First-principles data

Q: What does HISS give for C on O's site near the interface of amorphous SiO2 on amorphous InGaZnO4 (6.7 Å into the amorphous InGaZnO4 from interface 2) (remark: one site in one model; the glass itself may hold the carrier; includes a wider rearrangement of the stack; an unsure charge correction; its depth differs with its charge; the same calculation in HSE06 missed its lab check)?
A: The transition level above valence band of amorphous InGaZnO4 (+6/+4) is 3.15 eV.

Task: estimate the HSE06 result for Sn replacing Ga, plus added F, near the interface of an amorphous HfO2 layer on amorphous InGaZnO4 (1.1 Å into the a-InGaZnO4 from interface 1) (remark: one site in one model; a metastable level; the glass itself may hold the carrier; the passivant doesn't stay bonded at the defect; includes a wider rearrangement of the stack; involves a charge at which the stack's own anions bond to each other; this method missed its lab check).
Answer: transition level above valence band of amorphous InGaZnO4 (+2/+1) 1.82 eV

Task: estimate the TASK result for an O vacancy near the interface of amorphous Al2O3 on amorphous InGaZnO4 (0.4 Å into the amorphous Al2O3 from interface 2) (remark: one site in one model; one charge is only metastable; the defect moves or rebonds away from this site; includes a wider rearrangement of the stack; an unsure charge correction; a lower structure may be missing; the same calculation in HSE06 missed its lab check).
Answer: transition level above valence band of amorphous InGaZnO4 (+2/0) 3.10 eV